DFT results

monoclinic BeCd3Te4 (Cm) | DFT (PBEsol) (remark: doubtful) | mean clamped-ion dielectric constant 8.618 | n_avg (long-wavelength limit, mean over directions) 2.936
orthorhombic La4Pt2Zn3Ag3 (Fmm2) | r²SCAN+D3(BJ)-ATM | mean atomic volume 23.1 Å³ per atom